Simulation summary

Crystal & Space group & System & Method & Remark & Energy of substitution [eV] \\
\hline
tetragonal zirconium monosulfide (ZrS) & I41md, tetragonal & tin-for-zirconium substitution, 1 in 18 & rev-vdW-DF2 & doubtful: it includes the strain energy of another functional's geometry & 4.08 \\
In3AlAs2Sb2 & R3m & Ga substituting for In (next to 1 As and 3 Sb), 1 in 12 & DFT-r2SCAN & - & -0.17 \\
cubic cesium sodium bismuth chloride (Cs2NaBiCl6) & Fm-3m, cubic & oxygen-for-chlorine substitution, 1 in 18 & DFT-HSE06 & - & 2.35 \\
rhombohedral InSSbSn & R3m, rhombohedral & gallium-for-indium substitution, 1 in 8 & DFT-HSE06 & doubtful: it includes the strain energy of another functional's geometry & 0.10 \\
V2W & I4/mmm & Cr substituting for V, 1 in 18 & DFT-PBEsol & - & -0.01 \\
orthorhombic AlC3Y3 & Pmma, orthorhombic & oxygen-for-carbon substitution (next to 1 Al), 1 in 12 & DFT-r2SCAN & - & -4.46 \\
orthorhombic H4Li3Rh & Cmcm, orthorhombic & platinum-for-rhodium substitution, 1 in 8 & DFT-r2SCAN & - & -0.19 \\
stannite Cu2GeHgS4 & I-42m, tetragonal & boron-for-mercury substitution, 1 in 4 & DFT-r2SCAN & - & 1.32 \\
L12 Ir3Ti & Pm-3m, cubic & yttrium-for-titanium substitution, 1 in 8 & DFT-PBEsol & - & 1.64 \\
tetragonal Cu8Rh & I4/mmm, tetragonal & platinum-for-copper substitution (next to 10 Cu and 2 Rh), 1 in 24 & DFT-HSE06 & - & -0.43 \\
α-yttrium dicarbide & - & oxygen-for-carbon substitution, 1 in 16 & DFT-PBEsol & - & -2.48 \\
monoclinic Ge3Se4Sn3Te2 & Cm, monoclinic & arsenic-for-tellurium substitution (next to 4 Ge and 2 Sn), 1 in 6 & DFT-r2SCAN & doubtful & 0.53 \\
hexagonal ordered In0.5Ga0.5Se & P-6m2, hexagonal & sulfur-for-selenium substitution (site 2 of 4), 1 in 24 & vdW-DF2 & - & -0.18 \\
monoclinic Al6Co5 & C2/m, monoclinic & tin-for-aluminum substitution (12-fold site), 1 in 18 & SevenNet-0 (machine-learned potential) & - & 0.93 \\
Na2ZnGe2Se6 & Fmmm & P substituting for Se (2-fold site), 1 in 24 & DFT-r2SCAN & - & 1.78 \\
monoclinic Al5PRu6 & C2/m, monoclinic & zinc-for-aluminum substitution (site 2 of 3), 1 in 10 & PET-OMat-S (machine-learned potential) & - & 1.62 \\
tetragonal Pt2ScSi2 & P4/nmm, tetragonal & antimony-for-silicon substitution (4-fold site), 1 in 16 & r2SCAN+rVV10 & - & 1.56 \\
Sr2Pd & I4/mmm & Li substituting for Pd, 1 in 9 & PET-OMAD-S (machine-learned potential) & - & 1.24 \\
cubic AlPd & P213, cubic & sodium-for-palladium substitution, 1 in 16 & TM & doubtful: it includes the strain energy of another functional's geometry & 3.06 \\
Mg2Zn3S4Se & I-4m2 & Cl substituting for S (next to 4 Zn), 1 in 12 & MACE-MPA-0 (machine-learned potential) & - & 0.17 \\
orthorhombic yttrium indium oxide & - & gallium-for-indium substitution, 1 in 8 & DFT-PBEsol & - & -0.78 \\
tetragonal ordered Sn0.2Ge0.8 & I41/a, tetragonal & indium-for-tin substitution, 1 in 6 & rev-vdW-DF2 & doubtful: it includes the strain energy of another functional's geometry & 0.35 \\
orthorhombic I5KSn2 & Fmmm, orthorhombic & aluminum-for-tin substitution, 1 in 8 & DFT-HSE06 & - & 0.65 \\
trigonal Ag2BiIn5Ni2 & P3m1, trigonal & lead-for-indium substitution (6-fold site), 1 in 15 & AM05 & doubtful: it includes the strain energy of another functional's geometry & 0.60 \\
monoclinic Hg4Se3Te3Zn2 & Pm, monoclinic & arsenic-for-selenium substitution (site 1 of 3), 1 in 6 & optB88-vdW & doubtful: it includes the strain energy of another functional's geometry & 1.04 \\
monoclinic MnNa2O4Sn & P2/m, monoclinic & aluminum-for-manganese substitution, 1 in 4 & SOGGA & doubtful: it includes the strain energy of another functional's geometry & -2.79 \\
c-Zr3N4 & I-43d & In substituting for Zr, 1 in 12 & PET-MAD-S 1.6 (machine-learned potential) & - & 5.46 \\
monoclinic ordered NaAlS0.5Se1.5 & C2, monoclinic & tin-for-aluminum substitution, 1 in 8 & DFT-HSE06 & - & 2.67 \\
AlB2-type titanium diboride & P6/mmm, hexagonal & cadmium-for-titanium substitution, 1 in 8 & vdW-DF-cx & doubtful: it includes the strain energy of another functional's geometry & 6.77 \\
rhombohedral gallium(II) sulfide (GaS) & R-3m, rhombohedral & iron-for-sulfur substitution, 1 in 26 & DFT (LDA) & doubtful: it includes the strain energy of another functional's geometry & 4.67 \\
hexagonal BaIn9Ir2 & P6/mmm, hexagonal & tin-for-indium substitution (10-fold site), 1 in 18 & DFT-r2SCAN & - & 0.39 \\
orthorhombic ordered ZnSe0.75Te0.25 & Pmm2, orthorhombic & sulfur-for-tellurium substitution, 1 in 4 & HSE06+D3(BJ) & doubtful: it includes the strain energy of another functional's geometry & -0.79 \\